According to DFT-r2SCAN, K2CuP (Cmcm) (temperature: 300, doping: 20) has a complexity factor with 10²⁰ holes per cm³ at 300 K of 1.0, a peak power factor with holes at 300 K for 10 fs of 8.9 μW/(cm K²), a peak power factor with holes at 300 K for 10 fs along the best axis of 18.9 μW/(cm K²) and a ratio of the best axis's peak power factor with holes at 300 K to the worst axis's at that doping of 106.9.